Computed values

Crystal  Space group  System  Functional  Remark  Result
Al₂Au₃Sr  No. 62  r2SCAN structure, axes b < c < a  HSE06 + Boltzmann transport with a constant mean free path  the same calculation in r2SCAN missed its lab check; a component's sign depends on the scattering that is assumed  ordinary weak-field Hall coefficient at 295 K (negative if electron-like) (field along a) -0.399 ×10⁻¹⁰ m³/C; ordinary weak-field Hall coefficient at 295 K (negative if electron-like) (field along b) -4.25 ×10⁻¹⁰ m³/C; ordinary weak-field Hall coefficient at 295 K (negative if electron-like) (field along c) -4.76 ×10⁻¹⁰ m³/C; ordinary weak-field Hall coefficient at 295 K (negative if electron-like) (averaged over directions) -3.14 ×10⁻¹⁰ m³/C
Y5Si3C  P63/mcm  r2SCAN structure  r2SCAN+SOC + Boltzmann transport with a constant relaxation time  the same calculation in r2SCAN missed its lab check on Hall coefficients for a constant mean free path; so anisotropic that a polycrystal's value can lie far from the mean  ordinary weak-field Hall coefficient at 295 K (negative if electron-like) (field along a) 9.81 ×10⁻¹⁰ m³/C; ordinary weak-field Hall coefficient at 295 K (negative if electron-like) (field along c) -34.6 ×10⁻¹⁰ m³/C; ordinary weak-field Hall coefficient at 295 K (negative if electron-like) (averaged over directions) -5.00 ×10⁻¹⁰ m³/C
Sn₃Ba  No. 194  r2SCAN structure  PBEsol + Boltzmann transport with a constant relaxation time  the same calculation in r2SCAN missed its lab check on Hall coefficients for a constant mean free path; so anisotropic that a polycrystal's value can lie far from the mean  ordinary weak-field Hall coefficient at 295 K (negative if electron-like) (field along a) -0.091 ×10⁻¹⁰ m³/C; ordinary weak-field Hall coefficient at 295 K (negative if electron-like) (field along c) -26.5 ×10⁻¹⁰ m³/C; ordinary weak-field Hall coefficient at 295 K (negative if electron-like) (averaged over directions) -8.90 ×10⁻¹⁰ m³/C
CrB-type ScSi  Cmcm  r2SCAN structure, axes c < a < b  r2SCAN + Boltzmann transport with a constant mean free path  this method missed its lab check; so anisotropic that a polycrystal's value can lie far from the mean  ordinary weak-field Hall coefficient at 295 K (negative if electron-like) (field along a) 0.115 ×10⁻¹⁰ m³/C; ordinary weak-field Hall coefficient at 295 K (negative if electron-like) (field along b) 0.178 ×10⁻¹⁰ m³/C; ordinary weak-field Hall coefficient at 295 K (negative if electron-like) (field along c) 3.74 ×10⁻¹⁰ m³/C; ordinary weak-field Hall coefficient at 295 K (negative if electron-like) (averaged over directions) 1.34 ×10⁻¹⁰ m³/C
BaCuP  P63/mmc  r2SCAN structure  r2SCAN + Boltzmann transport with a constant relaxation time  this method missed its lab check on Hall coefficients for a constant mean free path; the mean Hall coefficient's sign depends on the scattering that is assumed; so anisotropic that a polycrystal's value can lie far from the mean  ordinary weak-field Hall coefficient at 295 K (negative if electron-like) (field along a) -37.8 ×10⁻¹⁰ m³/C; ordinary weak-field Hall coefficient at 295 K (negative if electron-like) (field along c) 80.6 ×10⁻¹⁰ m³/C; ordinary weak-field Hall coefficient at 295 K (negative if electron-like) (averaged over directions) 1.68 ×10⁻¹⁰ m³/C
A15 Mo₃Ge  -  r2SCAN structure  HSE06 + Boltzmann transport with a constant mean free path  the same calculation in r2SCAN missed its lab check; the mean Hall coefficient's sign depends on the scattering that is assumed  ordinary weak-field Hall coefficient at 295 K (negative if electron-like) -0.320 ×10⁻¹⁰ m³/C
hcp Pb  -  r2SCAN structure  HSE06 + Boltzmann transport with a constant mean free path  the same calculation in r2SCAN missed its lab check; a component's sign depends on the scattering that is assumed  ordinary weak-field Hall coefficient at 295 K (negative if electron-like) (field along a) -0.063 ×10⁻¹⁰ m³/C; ordinary weak-field Hall coefficient at 295 K (negative if electron-like) (field along c) 0.857 ×10⁻¹⁰ m³/C; ordinary weak-field Hall coefficient at 295 K (negative if electron-like) (averaged over directions) 0.244 ×10⁻¹⁰ m³/C
C14 Be₂Mo  No. 194  r2SCAN structure  PBEsol + Boltzmann transport with a constant mean free path  the same calculation in r2SCAN missed its lab check; the mean Hall coefficient's sign depends on the scattering that is assumed  ordinary weak-field Hall coefficient at 295 K (negative if electron-like) (field along a) 0.567 ×10⁻¹⁰ m³/C; ordinary weak-field Hall coefficient at 295 K (negative if electron-like) (field along c) 3.85 ×10⁻¹⁰ m³/C; ordinary weak-field Hall coefficient at 295 K (negative if electron-like) (averaged over directions) 1.66 ×10⁻¹⁰ m³/C
PdTiGe  No. 62  r2SCAN structure, axes b < a < c  LAK + Boltzmann transport with a constant mean free path  the same calculation in r2SCAN missed its lab check; its Fermi surface is small, so slight doping could change this greatly  ordinary weak-field Hall coefficient at 295 K (negative if electron-like) (field along a) -5.24 ×10⁻¹⁰ m³/C; ordinary weak-field Hall coefficient at 295 K (negative if electron-like) (field along b) 107 ×10⁻¹⁰ m³/C; ordinary weak-field Hall coefficient at 295 K (negative if electron-like) (field along c) 43.3 ×10⁻¹⁰ m³/C; ordinary weak-field Hall coefficient at 295 K (negative if electron-like) (averaged over directions) 48.2 ×10⁻¹⁰ m³/C
Ba3Ga2Al3  P63/mmc  r2SCAN structure  PBEsol + Boltzmann transport with a constant mean free path  the same calculation in r2SCAN missed its lab check; a component's sign depends on the scattering that is assumed  ordinary weak-field Hall coefficient at 295 K (negative if electron-like) (field along a) 10.2 ×10⁻¹⁰ m³/C; ordinary weak-field Hall coefficient at 295 K (negative if electron-like) (field along c) 6.62 ×10⁻¹⁰ m³/C; ordinary weak-field Hall coefficient at 295 K (negative if electron-like) (averaged over directions) 9.00 ×10⁻¹⁰ m³/C
Ru₃LuB₂  No. 191  r2SCAN structure  r2SCAN + Boltzmann transport with a constant relaxation time  this method missed its lab check on Hall coefficients for a constant mean free path  ordinary weak-field Hall coefficient at 295 K (negative if electron-like) (field along a) 1.77 ×10⁻¹⁰ m³/C; ordinary weak-field Hall coefficient at 295 K (negative if electron-like) (field along c) 2.99 ×10⁻¹⁰ m³/C; ordinary weak-field Hall coefficient at 295 K (negative if electron-like) (averaged over directions) 2.18 ×10⁻¹⁰ m³/C
NiSb3  Im-3  r2SCAN structure  PBEsol + Boltzmann transport with a constant mean free path  the same calculation in r2SCAN missed its lab check  ordinary weak-field Hall coefficient at 295 K (negative if electron-like) -7.16 ×10⁻¹⁰ m³/C
TiAl2  I41/amd  r2SCAN structure  LAK + Boltzmann transport with a constant relaxation time  the same calculation in r2SCAN missed its lab check on Hall coefficients for a constant mean free path; so anisotropic that a polycrystal's value can lie far from the mean  ordinary weak-field Hall coefficient at 295 K (negative if electron-like) (field along a) -0.484 ×10⁻¹⁰ m³/C; ordinary weak-field Hall coefficient at 295 K (negative if electron-like) (field along c) -5.58 ×10⁻¹⁰ m³/C; ordinary weak-field Hall coefficient at 295 K (negative if electron-like) (averaged over directions) -2.18 ×10⁻¹⁰ m³/C
ZnBaGe  No. 194  r2SCAN structure  HSE06 + Boltzmann transport with a constant relaxation time  the same calculation in r2SCAN missed its lab check on Hall coefficients for a constant mean free path; the mean Hall coefficient's sign depends on the scattering that is assumed; so anisotropic that a polycrystal's value can lie far from the mean  ordinary weak-field Hall coefficient at 295 K (negative if electron-like) (field along a) -4.41 ×10⁻¹⁰ m³/C; ordinary weak-field Hall coefficient at 295 K (negative if electron-like) (field along c) 125 ×10⁻¹⁰ m³/C; ordinary weak-field Hall coefficient at 295 K (negative if electron-like) (averaged over directions) 38.7 ×10⁻¹⁰ m³/C
LiPdH  P4/mmm  -  r2SCAN + Boltzmann transport with electron-phonon scattering  this method missed its lab check on Hall coefficients for a constant mean free path  ordinary weak-field Hall coefficient at 295 K (negative if electron-like) (field along a) -4.55 ×10⁻¹⁰ m³/C; ordinary weak-field Hall coefficient at 295 K (negative if electron-like) (field along c) 0.628 ×10⁻¹⁰ m³/C; ordinary weak-field Hall coefficient at 295 K (negative if electron-like) (averaged over directions) -2.83 ×10⁻¹⁰ m³/C; phonon-limited Hall mobility at 295 K (from the means over directions) 27 cm²/(V s)
Pt₃Lu₅  No. 193  r2SCAN structure  PBEsol + Boltzmann transport with a constant mean free path  the same calculation in r2SCAN missed its lab check; a component's sign depends on the scattering that is assumed  ordinary weak-field Hall coefficient at 295 K (negative if electron-like) (field along a) 1.30 ×10⁻¹⁰ m³/C; ordinary weak-field Hall coefficient at 295 K (negative if electron-like) (field along c) -0.358 ×10⁻¹⁰ m³/C; ordinary weak-field Hall coefficient at 295 K (negative if electron-like) (averaged over directions) 0.747 ×10⁻¹⁰ m³/C
SrAlGe  P-6m2  r2SCAN structure  r2SCAN+SOC + Boltzmann transport with a constant mean free path  the same calculation in r2SCAN missed its lab check; the lattice has imaginary phonons at 295 K in one or more functionals; the mean Hall coefficient's sign depends on the scattering that is assumed  ordinary weak-field Hall coefficient at 295 K (negative if electron-like) (field along a) -0.344 ×10⁻¹⁰ m³/C; ordinary weak-field Hall coefficient at 295 K (negative if electron-like) (field along c) -2.71 ×10⁻¹⁰ m³/C; ordinary weak-field Hall coefficient at 295 K (negative if electron-like) (averaged over directions) -1.13 ×10⁻¹⁰ m³/C
La6Ge3I5  C2/m  r2SCAN structure, axes b < c < a  HSE06 + Boltzmann transport with a constant mean free path  the same calculation in r2SCAN missed its lab check; without dispersion, so weakly bound layers or chains may lie too far apart; so anisotropic that a polycrystal's value can lie far from the mean  ordinary weak-field Hall coefficient at 295 K (negative if electron-like) (averaged over directions) -27.5 ×10⁻¹⁰ m³/C
Ir₂SrB₂  No. 70  r2SCAN structure, axes a < b < c  HSE06 + Boltzmann transport with a constant relaxation time  the same calculation in r2SCAN missed its lab check on Hall coefficients for a constant mean free path; the mean Hall coefficient's sign depends on the scattering that is assumed; so anisotropic that a polycrystal's value can lie far from the mean  ordinary weak-field Hall coefficient at 295 K (negative if electron-like) (field along a) 16.5 ×10⁻¹⁰ m³/C; ordinary weak-field Hall coefficient at 295 K (negative if electron-like) (field along b) 1.89 ×10⁻¹⁰ m³/C; ordinary weak-field Hall coefficient at 295 K (negative if electron-like) (field along c) -19.6 ×10⁻¹⁰ m³/C; ordinary weak-field Hall coefficient at 295 K (negative if electron-like) (averaged over directions) -0.417 ×10⁻¹⁰ m³/C
GaNi₂Lu₆  No. 71  r2SCAN structure, axes a < b < c  PBEsol + Boltzmann transport with a constant mean free path  the same calculation in r2SCAN missed its lab check; a component's sign depends on the scattering that is assumed  ordinary weak-field Hall coefficient at 295 K (negative if electron-like) (field along a) -3.21 ×10⁻¹⁰ m³/C; ordinary weak-field Hall coefficient at 295 K (negative if electron-like) (field along b) 11.2 ×10⁻¹⁰ m³/C; ordinary weak-field Hall coefficient at 295 K (negative if electron-like) (field along c) 1.11 ×10⁻¹⁰ m³/C; ordinary weak-field Hall coefficient at 295 K (negative if electron-like) (averaged over directions) 3.03 ×10⁻¹⁰ m³/C
CuY₂Ge₆  No. 38  r2SCAN structure, axes b < a < c  LAK + Boltzmann transport with a constant mean free path  the same calculation in r2SCAN missed its lab check  ordinary weak-field Hall coefficient at 295 K (negative if electron-like) (field along a) 4.06 ×10⁻¹⁰ m³/C; ordinary weak-field Hall coefficient at 295 K (negative if electron-like) (field along b) 10.7 ×10⁻¹⁰ m³/C; ordinary weak-field Hall coefficient at 295 K (negative if electron-like) (field along c) 8.32 ×10⁻¹⁰ m³/C; ordinary weak-field Hall coefficient at 295 K (negative if electron-like) (averaged over directions) 7.70 ×10⁻¹⁰ m³/C
InRuSc₂  No. 123  r2SCAN structure  PBEsol + Boltzmann transport with a constant mean free path  the same calculation in r2SCAN missed its lab check  ordinary weak-field Hall coefficient at 295 K (negative if electron-like) (field along a) 3.22 ×10⁻¹⁰ m³/C; ordinary weak-field Hall coefficient at 295 K (negative if electron-like) (field along c) 8.68 ×10⁻¹⁰ m³/C; ordinary weak-field Hall coefficient at 295 K (negative if electron-like) (averaged over directions) 5.04 ×10⁻¹⁰ m³/C
Sr  No. 229  r2SCAN structure  r2SCAN+SOC + Boltzmann transport with a constant mean free path  the same calculation in r2SCAN missed its lab check  ordinary weak-field Hall coefficient at 295 K (negative if electron-like) 0.783 ×10⁻¹⁰ m³/C
cubic Laves phase W₂Zr  -  r2SCAN structure  HSE06 + Boltzmann transport with a constant relaxation time  the same calculation in r2SCAN missed its lab check on Hall coefficients for a constant mean free path; the mean Hall coefficient's sign depends on the scattering that is assumed  ordinary weak-field Hall coefficient at 295 K (negative if electron-like) 0.621 ×10⁻¹⁰ m³/C
Bi₃Sr₄  No. 220  r2SCAN structure  r2SCAN + Boltzmann transport with a constant relaxation time  this method missed its lab check on Hall coefficients for a constant mean free path; without dispersion, so weakly bound layers or chains may lie too far apart  ordinary weak-field Hall coefficient at 295 K (negative if electron-like) 39.0 ×10⁻¹⁰ m³/C
B2 AuMg  No. 221  -  r2SCAN + Boltzmann transport with electron-phonon scattering  this method missed its lab check on Hall coefficients for a constant mean free path  ordinary weak-field Hall coefficient at 295 K (negative if electron-like) -0.412 ×10⁻¹⁰ m³/C; phonon-limited Hall mobility at 295 K 7.2 cm²/(V s)
AlNi₈Lu₃  No. 194  r2SCAN structure  LAK + Boltzmann transport with a constant mean free path  the same calculation in r2SCAN missed its lab check  ordinary weak-field Hall coefficient at 295 K (negative if electron-like) (field along a) -1.74 ×10⁻¹⁰ m³/C; ordinary weak-field Hall coefficient at 295 K (negative if electron-like) (field along c) 11.4 ×10⁻¹⁰ m³/C; ordinary weak-field Hall coefficient at 295 K (negative if electron-like) (averaged over directions) 2.64 ×10⁻¹⁰ m³/C
Ga₄NiY  No. 63  r2SCAN structure, axes a < c < b  r2SCAN+SOC + Boltzmann transport with a constant relaxation time  the same calculation in r2SCAN missed its lab check on Hall coefficients for a constant mean free path  ordinary weak-field Hall coefficient at 295 K (negative if electron-like) (field along a) 1.46 ×10⁻¹⁰ m³/C; ordinary weak-field Hall coefficient at 295 K (negative if electron-like) (field along b) 2.11 ×10⁻¹⁰ m³/C; ordinary weak-field Hall coefficient at 295 K (negative if electron-like) (field along c) 2.28 ×10⁻¹⁰ m³/C; ordinary weak-field Hall coefficient at 295 K (negative if electron-like) (averaged over directions) 1.95 ×10⁻¹⁰ m³/C
Zr5AgIn3  P63/mcm  r2SCAN structure  r2SCAN + Boltzmann transport with a constant mean free path  this method missed its lab check; a component's sign depends on the scattering that is assumed; the bands' parts of the mean Hall coefficient nearly cancel, so unequal scattering could change even its sign; so anisotropic that a polycrystal's value can lie far from the mean  ordinary weak-field Hall coefficient at 295 K (negative if electron-like) (field along a) 0.780 ×10⁻¹⁰ m³/C; ordinary weak-field Hall coefficient at 295 K (negative if electron-like) (field along c) 5.55 ×10⁻¹⁰ m³/C; ordinary weak-field Hall coefficient at 295 K (negative if electron-like) (averaged over directions) 2.37 ×10⁻¹⁰ m³/C
AlPt₅P  No. 123  r2SCAN structure  r2SCAN + Boltzmann transport with a constant mean free path  this method missed its lab check; a component's sign depends on the scattering that is assumed  ordinary weak-field Hall coefficient at 295 K (negative if electron-like) (field along a) -0.962 ×10⁻¹⁰ m³/C; ordinary weak-field Hall coefficient at 295 K (negative if electron-like) (field along c) 21.2 ×10⁻¹⁰ m³/C; ordinary weak-field Hall coefficient at 295 K (negative if electron-like) (averaged over directions) 6.41 ×10⁻¹⁰ m³/C
C40 VSi₂  No. 180  -  r2SCAN + Boltzmann transport with electron-phonon scattering  this method missed its lab check on Hall coefficients for a constant mean free path  ordinary weak-field Hall coefficient at 295 K (negative if electron-like) (field along a) -3.46 ×10⁻¹⁰ m³/C; ordinary weak-field Hall coefficient at 295 K (negative if electron-like) (field along c) 2.12 ×10⁻¹⁰ m³/C; ordinary weak-field Hall coefficient at 295 K (negative if electron-like) (averaged over directions) -1.60 ×10⁻¹⁰ m³/C; phonon-limited Hall mobility at 295 K (from the means over directions) 3.1 cm²/(V s)
MgCu2-type LuAl₂  -  r2SCAN structure  r2SCAN+SOC + Boltzmann transport with a constant mean free path  the same calculation in r2SCAN missed its lab check  ordinary weak-field Hall coefficient at 295 K (negative if electron-like) 2.94 ×10⁻¹⁰ m³/C